DFT results

| compound | symmetry | system | theory | remark | result | lab value |
|---|---|---|---|---|---|---|
| SbNbS4 | P-6m2 | (0001)-plane biaxial strain: +2% | PBE+D3(BJ) | without LO-TO splitting | highest-frequency Γ mode without LO–TO splitting 361 cm⁻¹ | - |
| NbTaMo2 | Fm-3m | -3% (001) biaxial strain, out-of-plane dimension fixed | PBEsol | - | mean distance to the closest neighbouring atom 2.710 angstrom; shortest Ta–X distance (X in the first shell) 2.710 angstrom; longest Ta–neighbour distance in the first coordination sphere 2.710 angstrom | - |
| Ta2AsP | P-6m2 | +1% uniaxial strain along [11-20] | PBEsol | - | lowest q = 0 optical phonon frequency ν_opt (minus sign if imaginary) 153.7 cm⁻¹ | - |
| YPtBi | F-43m | - | HSE03 | - | calculated VBM–CBM gap 0.00 eV | - |
| CdMg4S5 | R3m | - | PET-MAD-S 1.6 (machine-learned potential) | - | E_f -1.51 eV/atom | - |
| SnGe3Se3Te | Pm | - | HSE06@PBE | - | calculated VBM–CBM gap 0.76 eV | - |
| Hf2CN | Pmmn | -2.4% biaxial strain in the (100) plane | PBE | - | lattice parameter a 3.304 angstrom; unit-cell parameter b 4.484 angstrom; length of lattice vector c 6.372 angstrom; volumetric mass density 13.48 g/cc; mean distance to the closest neighbouring atom 2.243 angstrom; shortest N–X distance (X in the first shell) 2.243 angstrom | - |
| In2GaSb2As | Imm2 | - | LDA | - | calculated VBM–CBM gap 0.00 eV | - |
| Ge3Si3N8 | P-6 | - | PBE0@PBE | - | calculated VBM–CBM gap 5.51 eV | - |
| rhombohedral LaAlO3 | R-3c | +2% uniaxial strain along [0001] | HSE06+D3(BJ) | - | calculated VBM–CBM gap 5.46 eV | unstrained LaAlO3 (perovskite, R-3c): band gap = 5.6 eV |
| NiZnTi2O6 | R3 | uniaxial strain ε = -1% along [1-100] | WC | - | total magnetic moment per atom 0.20 Bohr magnetons per atom | - |
| Ba2SrTi3O9 | Cmmm | - | PBEsol | - | average electron effective mass 0.56 m_0 | - |